Calculations on the etch step (*N)SiF3 + CHF3(g) → *N(CHF2) + SiF4(g) (CHF3 breaking the last Si-N back bond; once the site has reacted with 2 HF) on β-Si3N4(0001) with 6.0 NH2 and 6.0 NH per nm² (1.50 nm² cell) with RPBE//r²SCAN+rVV10 (remark: not checked against measurements; a better way to the gas may need less) yield a desorption energy of the gas-phase product of -0.32 eV.
Calculations on an O atom (bonded to 2 Ga and 1 Zn; 2.62 Å from the defect) at interstitial H (charge -1; as H on metal; nearest metals Ga at 1.5 Å, Ga at 2.7 Å, Ga at 2.8 Å, Ga at 3.2 Å and Zn at 3.3 Å) in amorphous InGaZnO4 of low density (5.53 g/cm³) with r²SCAN (remark: not checked against measurements; a learned potential made the glass; usually not the lowest form at this charge; includes a lasting rearrangement of the glass; without the cell's charged background, about 0.2 eV higher per unit of positive charge; with the core hole its sign may differ) yield an O 1s binding energy shift in the initial-state approximation, relative to the O mean in the pristine film of -0.07 eV and an initial-state contribution to the O 1s binding energy shift, referenced to the same atom with no defect present of -0.31 eV.
Calculations on the gas-phase proton-transfer ligand exchange between MoO2I2 and CH3CH(CH3)OH forming MoO2(CH3CH(CH3)O)I + HI with PW6B95-D3(BJ)//ωB97X-D3(BJ) (remark: the same calculation in ωB97M-V missed its lab check on activation energies) yield a H(TS) − H(separated reactants) at 298 K on the singlet (S = 0) surface of 33.8 kJ/mol.
Calculations on O-site N next to Zr-site Y in HfZrO4 (HZO) [Pc, No. 7] (polar orthorhombic phase, Hf and Zr in alternate (001) planes, charge +3, spin 1/2, on the O site with 1 Hf and 2 Zr at a mean 2.11 Å, about C1 symmetry, nucleus: O with 1 N at 1.33 Å, 2 Hf at 2.24 to 2.25 Å and 1 Zr at 2.69 Å, 1.33 Å from the atom with the most spin) with r²SCAN on HSE06 geometries (remark: in a test radical the isotropic part was over 25% off the all-electron value) yield an isotropic ¹⁷O hyperfine constant A_iso of -32.2 MHz and a ¹⁷O dipolar hyperfine coupling T (A∥ = a_iso + 2T) of -38.3 MHz.
Calculations on an In vacancy near the interface of HfO2 on In-terminated InAs(001) (3.5 Å into the InAs from interface 2, the lower cation-terminated (001) face of InAs against HfO2, at a site bonded to 4 As) with r²SCAN (remark: one site in one model; not converged with the cell's size; the same calculation in HSE06 missed its lab check) yield a defect effective U parameter centered on charge state -1 of 0.63 eV.
Calculations on one impact of a neutral 5 eV O atom on Cu(111) without adsorbates (normal incidence, impact parameters 0.71 and 1.90 Å to two top-layer Cu atoms, slab at 0 K, depth measured from the topmost host atom, positive inward) with r²SCAN molecular dynamics (remark: the total energy wasn't well conserved; one trajectory, not a mean) yield a kinetic energy of the projectile at t = 40.4 fs of 5.55 eV, a kinetic energy of the projectile at t = 47.9 fs of 5.72 eV, a kinetic energy of the projectile at t = 89.8 fs of 4.71 eV, a kinetic energy of the projectile at t = 133.6 fs of 3.35 eV, a kinetic energy of the projectile at t = 184.5 fs of 4.55 eV and a kinetic energy of the projectile at t = 271 fs of 0.45 eV.
Calculations on the aqueous conversion of [Fe(C2H4NO2)3] (distorted octahedral, sextet, ligand bound by 3 amine N and 3 carboxyl O) to [Fe(C2H4NO2)2(C2H5NO2)(OH)] (octahedral, sextet, ligand bound by 2 amine N and 3 carboxyl O, protonated at amine N) (balanced by liquid water; ligand, in any protonation state: glycinate) with r²SCAN-D4/SMD//B3LYP-D4 with no outer waters (remark: not checked against measurements) yield a standard Gibbs energy change (ΔG°, 25 °C) of 14.0 kJ/mol.
Calculations on cation-codoped polar orthorhombic HfO2 containing Y (6.25% of cation sites) and Mo (3.12% of cation sites) (zero stress, one Hf29Y2MoO64 special quasirandom structure (SQS)) with r²SCAN+rVV10 (remark: not checked against measurements) yield a direction-averaged optical permittivity of 4.83.
With rev-vdW-DF2, we obtain for Sb/1T-SnS2 monolayer (single adatom) (no chemical reaction with the support) (remark: the same calculation in r2SCAN+rVV10 missed its lab check) a −E_ads, relative to the free atom (positive for stable adsorption) of 1.50 eV.
With LAK on r²SCAN geometries, we obtain for an O atom (bonded to 3 In and 1 Zn; 3.63 Å from the defect) at an O vacancy holding two H (charge +2; as one H on metal and a hydroxyl; the missing O was bonded to 2 In and 1 Ga; nearest metals Ga at 1.8 Å, In at 2.0 Å, In at 2.3 Å, In at 3.2 Å and In at 3.5 Å) in amorphous In-Ga-Zn-O (In:Ga:Zn = 10:1:1) (remark: such values missed their lab check; a learned potential made the glass) a ¹⁷O C_Q of -3.92 MHz.
With DD-RSH-CAM, we obtain for Y on Al's site in GaAl3P4 [P-43m] (an ordered alloy) a r_min(Y–P), charge state q = 0 of 2.64 Å and an off-center displacement of Y (charge state 0) of 0.03 Å.
Calculations on a Zn atom (bonded to 4 O; 3.72 Å from the defect) at an O vacancy with one H 3.0 Å away (charge -1; as H on metal; the missing O was bonded to 2 Ga and 2 Zn; the metals nearest to the vacant site are Ga at 1.1 Å, Ga at 1.7 Å, Zn at 2.5 Å, Ga at 3.2 Å and Zn at 3.4 Å) in a-GaZnO (Ga:Zn = 2:1) with r²SCAN (remark: such values missed their lab check; a learned potential made the glass; metals trap two of the electrons; includes a lasting rearrangement of the glass) yield an electric quadrupole interaction constant C_Q(⁶⁷Zn) of -24.1 MHz and a η (EFG) of 0.63.
Calculations on an O vacancy with added NH near the interface of amorphous HfO2 on amorphous InGaZn4O7 (0.6 Å into the amorphous InGaZn4O7 from interface 1) with HSE06 (remark: one site in one model; a metastable level; the glass itself may hold the carrier; the passivant doesn't stay bonded at the defect; includes a wider rearrangement of the stack; an unsure charge correction; its depth differs with its charge; this method missed its lab check) yield a (+6/+5) charge transition level above the VBM of amorphous InGaZn4O7 of 2.07 eV.
Calculations on the reaction O-H* + Sn(OMe)4 → O-Sn(OMe)3* + MeOH (first ligand exchange) on (101) face of α-cristobalite (SiO2) bearing 4.9 single silanols (≡Si–OH) per square nanometre (lateral cell size 1.63 nm²) with r²SCAN+rVV10 yield a final-state Sn–O bond length (new bond) of 1.97 Å.
Calculations on a N vacancy in hexagonal boron nitride (N↑ − N↓ equivalent to 1 μB at q = 0 and 0 μB at q = -1) with HISS yield a configuration-coordinate difference ΔQ between the q = 0 and q = -1 equilibrium geometries of 2.12 amu^½ Å and a largest atom displacement on changing charge state, 0/-1 of 0.27 Å.
With LDA on r²SCAN+rVV10 geometries, we obtain for a shorted capacitor of polar (Pca21) HfO2 (111) between Ru(0001) electrodes (6 cation planes thick, hcp Ru strained to fit the film, abrupt single-domain model, polarization counted from cubic fluorite, polarized from bottom to top, with one O vacancy just under cation plane 6 from the bottom (by its place in the cubic fluorite), on a site that is threefold in the bulk, one per 45 Å², neutral cell) (remark: not checked against measurements) a defect formation energy of the vacancy (chemical potential from O2 at 0 K, no correction applied) of 5.20 eV.
Calculations on a B interstitial in Ti5Si3 (pentatitanium trisilicide) [P63/mcm, No. 193] (in equilibrium with B2H6 and H2 at 1 bar each, compound phases excluded) with r²SCAN (remark: not checked against measurements; beyond the dilute limit, so only a formal value) yield a log₁₀ solubility of B (B/host atomic ratio) at 100 °C of 19.8, a log₁₀ solubility of B (B/host atomic ratio) at 400 °C of 12.9 and a log₁₀ solubility of B (B/host atomic ratio) at 800 °C of 9.8.
Calculations on Mg on Ge's site in α-quartz GeO2 [P3121] (net spin 0 μB at charge 0 and 1 μB at charge -1, in a metastable form at charge 0) with HISS (remark: it has rearranged away from the named sites; a lower electronic state was found; one vibration describes it poorly; from an extrapolated curve; such values missed their lab check) yield a S (q = -1, from the q = 0 geometry) of 290.
With HSE06 on r²SCAN+rVV10 geometries, we obtain for monoclinic (P21/c) ZrO2 with La on 9.38% of the cation sites and V on 9.38% of the cation sites (stress-free, one quasi-random Zr26La3V3O64 cell) (remark: not checked against measurements; the polar phase is strongly distorted) an E − E_Pca2_1 of 1.1 meV per formula unit.
Calculations on Al-site Zn next to Al-site Zn in sapphire (aluminium oxide) (charge 0, spin 1, about Ci symmetry, nucleus: O with 3 Al at 1.83 to 1.97 Å and 1 Zn at 2.10 Å, 2.61 Å from the atom with the most spin, mean of 2 alike) with r²SCAN on HSE06 geometries (remark: HSE06, which gave the structure, may spread the hole too far; in a test radical the isotropic part was over 25% off the all-electron value) yield an isotropic ¹⁷O hyperfine constant A_iso of -4.88 MHz and a ¹⁷O dipolar hyperfine coupling T (A∥ = a_iso + 2T) of -5.51 MHz.
With optB88-vdW on rev-vdW-DF2 geometries, we obtain for an ordered monolayer of the phosphonic acid C18H39O3P (R-PO(OH)2 → RPO3* + H2, R = octadecyl) on clean Ni(111) single-crystal surface (grafting density 3.21 molecules/nm², 1 per simulation cell) (remark: not checked against measurements; noisy by about 0.05 eV) a work function of the surface without the monolayer of 5.39 eV.
With r²SCAN, we obtain for O-site N next to an O vacancy in monoclinic gallia (3-fold Ga-coordinated O site (mean distance 1.91 Å) and 4-fold Ga-coordinated O site (mean distance 2.01 Å), total magnetic moment 1 μB for q = 0 and 0 μB for q = -1, metastable configuration for q = -1) (remark: one charge is never the lowest (negative U); this method missed its lab check) a charge-state transition level (0/-1) referenced to the VBM of 2.42 eV and a charge-state transition level (0/-1) under the CBM of 0.60 eV.
Calculations on the breaking of the Si-O bond in a cluster model of SiO2, Si(OH)3-OSi(OSiH3)3, on reaction with H3PO4 in the aqueous phase (3 extra explicit H2O, [etchant] = 1 M, associative pathway) with r²SCAN-D4/SMD//B3LYP-D4 (remark: this method missed its lab check; the change with temperature is unreliable) yield a base-10 logarithm of the per-bond Eyring rate in s⁻¹ at 80 °C and an etchant concentration of 1 mol L⁻¹ of 1.2 and a base-10 logarithm of the per-bond Eyring rate in s⁻¹ at 160 °C and an etchant concentration of 1 mol L⁻¹ of 1.3.
Calculations on the band of the wag of H bonded to Hf and Si (mixed with the bend of SiH bonded to Hf and two O; bend of OH bonded to two Hf; the higher in wavenumber of 2 such; one mode per cell) at the reacting site after the step O-H* + SiH3(NSi2H6) → O-SiH3* + disilazane on HfO2(-111) (monoclinic, hydroxylated, terminal OH 2.3/nm², bridging OH 2.3/nm²) (A_cell = 1.3 nm²) with r²SCAN+rVV10 (remark: not checked against measurements; the product may have lower forms) yield an infrared intensity per cell for polarization perpendicular to the surface of 0.1 km/mol.